Calculated properties

| compound | case | functional | remark | result |
|---|---|---|---|---|
| the reaction Mo(CH2CHCH2)Cp(CO)2* → Mo(CH2CHCH2)Cp(CO)* + CO* on Mo(110) | - | RPBE//rev-vdW-DF2 | it probably has a faster way to split | energy barrier for the surface reaction from the adsorbed initial state 0.40 eV; ETS − E(gas-phase reactant) -1.93 eV |
| the reaction cyclo[C(CH2CH3)(O)CHCHCHCHCH]* → PhEt* + O* on Ru(0001) | PhEt: ethylbenzene | rev-vdW-DF2 | this method missed its lab check | energy barrier for the surface reaction from the adsorbed initial state 0.35 eV |
| the reaction CH4* → CH3* + H* on Al-terminated RuAl(100) | - | RPBE//rev-vdW-DF2 | - | energy barrier for the surface reaction from the adsorbed initial state 1.74 eV; ETS − E(gas-phase reactant) 1.78 eV |
| surface reaction CH₂NH_ads → CH₂_ads + NH_ads at the Hf/N-terminated (100) surface of HfN | - | rev-vdW-DF2 | this method missed its lab check; the program warned about an electronic state | energy barrier for the surface reaction from the adsorbed initial state 1.33 eV; ETS − E(gas-phase reactant) -0.65 eV |
| transfer of N(CH₃)₂ from adsorbed Mo(N(CH₃)₂) onto the Si-terminated Mo₃Si(110) surface leaving Mo as an adatom | - | optB88-vdW//rev-vdW-DF2 | the same calculation in rev-vdW-DF2 missed its lab check | energy barrier for the surface reaction from the adsorbed initial state 0.75 eV |
| the reaction CH3NH* → CH3N* + H* on Al/Co-terminated CoAl(110) | - | r2SCAN+rVV10//rev-vdW-DF2 | the same calculation in rev-vdW-DF2 missed its lab check; the slab's lower magnetic state isn't used | energy barrier for the surface reaction from the adsorbed initial state 0.45 eV |
| Ir(CH₂CHCH₂)(CH₂CHCH)(ads) → Ir(CH₂CHCH₂)(ads) + CH₂CHCH(ads) on Ir(211) | - | RPBE//rev-vdW-DF2 | - | energy barrier for the surface reaction from the adsorbed initial state 0.41 eV |
| splitting of Al(CH₃)₃F* into Al(CH₃)₂F* and CH₃* on the Al₃Ta(110) surface with aluminum as the outermost layer | - | RPBE//rev-vdW-DF2 | - | energy barrier for the surface reaction from the adsorbed initial state 0.28 eV |
| conversion of adsorbed N₂H₄ to 2 NH₂ adsorbates on acac/Rh(111) at a surface ligand density of 1.9 nm⁻² | 1.57 nm² cell, acac: acetylacetonate | r2SCAN+rVV10//rev-vdW-DF2 | the same calculation in rev-vdW-DF2 missed its lab check on clean surfaces' barriers; the slab's lower magnetic state isn't used | energy barrier for the surface reaction from the adsorbed initial state 0.85 eV; reverse activation barrier from the separately adsorbed products 1.79 eV |
| MoNI(ad) → MoN(ad) + I(ad) on β-Mo₂N(001) (Mo/N-terminated) | - | r2SCAN+rVV10//rev-vdW-DF2 | the same calculation in rev-vdW-DF2 missed its lab check | energy barrier for the surface reaction from the adsorbed initial state 0.27 eV |
| I loss from TaI₂* to give TaI* and I* on the N-terminated (101̄1) facet of epsilon-TaN | - | rev-vdW-DF2 | this method missed its lab check | energy barrier for the surface reaction from the adsorbed initial state 0.12 eV |
| the reaction SiOC(CF3)(CHC(CF3)(O))* → hfac* + Si* on Cu(111) | hfac: hexafluoroacetylacetonate | rev-vdW-DF2 | this method missed its lab check; only an estimate, as no saddle converged | energy barrier for the surface reaction from the adsorbed initial state 0.41 eV |